We ran HSE06 on Y2CoPdC (P4/mmm) and found that its calculated band gap is 0.0 eV.